First-principles data

| formula | space group | case | theory | remark | work function Φ [eV] |
|---|---|---|---|---|---|
| AgSbGa2S5 | - | Sn_Sb center in a sheet, 1 in every 4 substituted | LDA | doubtful | 4.5 |
| Ag2RhCl6 | R-3 | 2D slab, layer count 1 | HSE06+D3(BJ) | - | 7.6 |
| D022-TiNi3 (100) | - | 7.1-Å-thick slab | AM05 | - | 3.9 |
| YPdAuAg (100) | I-4m2 | 8.3-Å-thick slab | HSE06 | - | 3.7 |